| compound | symmetry | case | method | remark | result |
|---|---|---|---|---|---|
| Heusler TiFe₂Sn | - | -1% biaxial strain in the (001) plane | DFT-PBEsol | - | strain energy 3.586 meV per atom; average of the two in-plane principal stresses (tension taken as positive) -4.080 GPa |
| Ba₂TiSnO₆ | P4/mmm | -1% biaxial strain in the (001) plane | DFT-PBE | - | strain energy 2.804 meV per atom; average of the two in-plane principal stresses (tension taken as positive) -3.076 GPa |
| Li₃PS₄ | I-42m | +2% uniaxial strain along [110], other dimensions held | PET-OMat-S (machine-learned potential) | - | strain energy 1.188 meV per atom; stress along the uniaxial loading direction (positive for tension) 0.944 GPa |
| Sr2HfTiO6 | Pmm2 | +1.2% shear strain between [001] and [010] | DFT-PBEsol | - | strain energy 0.452 meV per atom; shear stress component 0.943 GPa |
| Ti4CN3 | Cmmm | +1.6% biaxial strain in the (010) plane, other dimensions held | GFN1-xTB (tight binding) | - | strain energy 9.277 meV per atom; average of the two in-plane principal stresses (tension taken as positive) 8.129 GPa |
| LiScTe₄ | P2₁/c | +1.5% shear strain between [010] and [001] | DFT-PBEsol | - | strain energy 0.230 meV per atom; shear stress component 0.194 GPa |
| GaHg | P2₁3 | -2% uniaxial strain along [001] | PET-OMAD-S (machine-learned potential) | doubtful | strain energy -5.911 meV per atom; stress along the uniaxial loading direction (positive for tension) 1.160 GPa |
| MgZnNF | P-6m2 | -1% biaxial strain in the (0001) plane | SevenNet-0 (machine-learned potential) | - | strain energy 1.890 meV per atom; average of the two in-plane principal stresses (tension taken as positive) -2.480 GPa |